Simulation summary

Na₂La₂Sb₂O (I4/mmm) was studied in r2SCAN, where its net spin moment equals 0.00 μB per atom.
Within r2SCAN, Os2AlSi (Pmma) is found to have a net spin moment of 0.00 μB per atom.
Within r2SCAN, TlIn₃I₄ (Pm) is found to have a net spin moment of 0.00 μB per atom.
Within r2SCAN, LaBC₅ (Amm2) is found to have a net spin moment of 0.00 μB per atom.
Within HSE06, CaHg2B6O12 (P-1) is found to have a net spin moment of 0.00 μB per atom.
HfPdGe (P-62m) was studied in r2SCAN, where its net spin moment equals 0.00 μB per atom.
Ca₃O₂(OH)₂ (P6₃mc) was studied in r2SCAN+rVV10, where its net spin moment equals 0.00 μB per atom.
Within r2SCAN+rVV10, Hf2TiSiO8 (I-4m2) is found to have a net spin moment of 0.00 μB per atom.
CsRb₃PtH₄ (I4mm) was studied in r2SCAN+rVV10, where its net spin moment equals 0.00 μB per atom.
LiOsAl₂ (P4/mmm) was studied in PBEsol, where its net spin moment equals 0.00 μB per atom.
PaRhPd2 (P4/mmm) was studied in PBEsol, where its net spin moment equals 0.00 μB per atom.
PdBe (P2₁3) was studied in r2SCAN, where its net spin moment equals 0.00 μB per atom.
Within optB86b-vdW, K₂NbOBr₅ (Imm2) is found to have a net spin moment of 0.00 μB per atom.
Within rev-vdW-DF2, TaO2I (Cmcm) is found to have a net spin moment of 0.00 μB per atom.
Within r2SCAN, thenardite-type cadmium orthosilicate is found to have a net spin moment of 0.00 μB per atom.
VOs₃Rh₂ (P-62m) was studied in r2SCAN, where its net spin moment equals 0.00 μB per atom.
Within PBEsol, La5Ru2Bi (I4/mcm) is found to have a net spin moment of 0.00 μB per atom.
Within r2SCAN, Pt2CuAl4 (R-3m) is found to have a net spin moment of 0.00 μB per atom.
Within rev-vdW-DF2, AuIBr₂Cl₂ (P-1) is found to have a net spin moment of 0.00 μB per atom.
Zr₂CdN (P6₃/mmc) was studied in r2SCAN, where its net spin moment equals 0.00 μB per atom.
NaIn₃Bi (Cm) was studied in r2SCAN+rVV10, where its net spin moment equals 0.00 μB per atom.
Within r2SCAN, ThPoO4 (P4/mmm) is found to have a net spin moment of 0.00 μB per atom.
Within r2SCAN+rVV10, BiTeBr (bismuth tellurobromide) (P3m1) is found to have a net spin moment of 0.00 μB per atom.
RhPdBe₂ (P4/mmm) was studied in r2SCAN, where its net spin moment equals 0.00 μB per atom.
Within r2SCAN, CaRh₂ (Fd-3m) is found to have a net spin moment of 0.00 μB per atom.
Within r2SCAN+rVV10, BaPoI (P4/nmm) is found to have a net spin moment of 0.00 μB per atom.
ZrHg₅Cd₃ (I4mm) was studied in r2SCAN+rVV10, where its net spin moment equals 0.00 μB per atom.
PbHgSeS (P3m1) was studied in HSE06+D3, where its net spin moment equals 0.00 μB per atom.
Within r2SCAN+rVV10, LiCuThI6 (R3) is found to have a net spin moment of 0.00 μB per atom.
Within rev-vdW-DF2, MgGa₂Te₄ (I-4) is found to have a net spin moment of 0.00 μB per atom.
Li5Tl2Pb4 (Immm) was studied in r2SCAN+rVV10, where its net spin moment equals 0.00 μB per atom.
Within r2SCAN+rVV10, ReTc₅Sn₂As₁₂ (Fmm2) is found to have a net spin moment of 0.00 μB per atom.